At the the study of a magnetic slab (r2SCAN) level, Mn2AlTe4 [Pnma, no. 62] (face: (1 0 0)) shows an increase in the most magnetic element's local moment at the surface of -0.18 μB.
According to the study of a magnetic slab (r2SCAN), Mn2SbTe [I-42d] has an increase in the most magnetic element's local moment at the surface of 0.00 μB.
According to the study of a magnetic slab (r2SCAN), RbMnZnAs2 [Pnma, no. 62] has an increase in the most magnetic element's local moment at the surface of 0.03 μB.
At the the study of a magnetic slab (r2SCAN) level, L21 Co2NbGa (face: (1 1 0)) shows an increase in the most magnetic element's local moment at the surface of -0.18 μB.